aluminum nitride (space group No. 186), Frank–Shockley partial, b = 1/6⟨2-203⟩, line direction ⟨11-20⟩, stacking fault on (0001), lowest-energy core structure found, dislocation dipole array with core separation 16 Å | HSE06 on r2SCAN geometries (remark: this method missed its lab check) | energy of the highest occupied state above the bulk valence band maximum, taken over both cores, for a bulk band gap of 5.59 eV 2.04 eV | lowest unoccupied state above the bulk valence band maximum, over both dislocation cores, for a bulk band gap of 5.59 eV 3.72 eV
zinc telluride (space group No. 216), 90° Shockley partial, Burgers vector b = 1/6⟨112⟩, ξ = ⟨110⟩, glide on (111), lowest-energy core configuration among those tried, dipole supercell, d_core–core = 20 Å | r²SCAN (remark: the same calculation in HSE06 missed its lab check; the cell has little or no gap, so it may not be converged; bands overlap or are partly filled) | energy of the highest occupied state above the bulk valence band maximum, taken over both cores, for a bulk band gap of 1.8 eV 0.70 eV | lowest unoccupied state above the bulk valence band maximum, over both dislocation cores, for a bulk band gap of 1.8 eV 0.70 eV